Computed values

## RuCo3Si8 (space group Cmmm)
GGA-PBEsol results
theoretical band gap: 0.00 eV